clean GaAs(110), reaction SiH4(g) → SiH3* + H* (dissociative adsorption; SiH3 goes to the As atom and H to the Ga atom) at two top atoms that face each other across a trough (bare Ga and bare As), 1.35 nm² cell / r2SCAN+rVV10 / d(Si–As) at the TS (bond formed): 2.45 Å / d(H–Ga) at the TS (bond formed): 1.64 Å / TS bond length of the Si–H bond that is cleaved: 2.02 Å / lower bound on the magnitude of the imaginary frequency at the transition state: 125 1/cm